r2SCAN+SOC run on triclinic C17H11Cl2N3Zn (P-1) finished: VB spin splitting = 0.00 meV, valence-band linear Rashba/Dresselhaus spin-splitting coefficient = 0.00 eV Å, energy separation of the spin-split conduction bands = 0.00 meV, linear spin-splitting coefficient of the conduction band = 0.00 eV Å
r2SCAN+SOC run on orthorhombic TiAgF5 (Immm) finished: VB spin splitting = 0.00 meV, valence-band linear Rashba/Dresselhaus spin-splitting coefficient = 0.00 eV Å, energy separation of the spin-split conduction bands = 0.00 meV, linear spin-splitting coefficient of the conduction band = 0.00 eV Å
r2SCAN+SOC run on orthorhombic Li5NI2 (Immm) finished: VB spin splitting = 0.00 meV, valence-band linear Rashba/Dresselhaus spin-splitting coefficient = 0.00 eV Å, energy separation of the spin-split conduction bands = 0.00 meV, linear spin-splitting coefficient of the conduction band = 0.00 eV Å
r2SCAN+SOC run on Sr3CaTi4O12 (C2) finished: VB spin splitting = 1 meV, energy separation of the spin-split conduction bands = 0.00 meV, linear spin-splitting coefficient of the conduction band = 0.09 eV Å
r2SCAN+SOC run on triclinic C26H36N2O4 (P-1) finished: VB spin splitting = 0.00 meV, valence-band linear Rashba/Dresselhaus spin-splitting coefficient = 0.00 eV Å, energy separation of the spin-split conduction bands = 0.00 meV, linear spin-splitting coefficient of the conduction band = 0.00 eV Å
r2SCAN+SOC run on orthorhombic potassium cyanide (Pmmn) finished: VB spin splitting = 0.00 meV, valence-band linear Rashba/Dresselhaus spin-splitting coefficient = 0.00 eV Å, energy separation of the spin-split conduction bands = 0.00 meV, linear spin-splitting coefficient of the conduction band = 0.00 eV Å
r2SCAN+SOC run on rhombohedral Ga2TlKCl8 (R-3) finished: VB spin splitting = 0.00 meV, valence-band linear Rashba/Dresselhaus spin-splitting coefficient = 0.00 eV Å, energy separation of the spin-split conduction bands = 0.00 meV, linear spin-splitting coefficient of the conduction band = 0.00 eV Å
r2SCAN+SOC run on monoclinic NaKSb2O4 (C2) finished: VB spin splitting = 0.00 meV, energy separation of the spin-split conduction bands = 0.00 meV
r2SCAN+SOC run on tetragonal AgBSe2 (I-42d) finished: VB spin splitting = 55 meV, valence-band linear Rashba/Dresselhaus spin-splitting coefficient = 0.61 eV Å, energy separation of the spin-split conduction bands = 0.00 meV
r2SCAN+SOC run on 10H-carborundum (P3m1) finished: VB spin splitting = 0.00 meV, energy separation of the spin-split conduction bands = 0.00 meV
r2SCAN+SOC run on cubic CsAt (caesium astatide) (Pm-3m) finished: VB spin splitting = 0.00 meV, valence-band linear Rashba/Dresselhaus spin-splitting coefficient = 0.00 eV Å, energy separation of the spin-split conduction bands = 0.00 meV, linear spin-splitting coefficient of the conduction band = 0.00 eV Å
r2SCAN+SOC run on orthorhombic RaSbO2Br (Cmcm) finished: VB spin splitting = 0.00 meV, valence-band linear Rashba/Dresselhaus spin-splitting coefficient = 0.00 eV Å, energy separation of the spin-split conduction bands = 0.00 meV, linear spin-splitting coefficient of the conduction band = 0.00 eV Å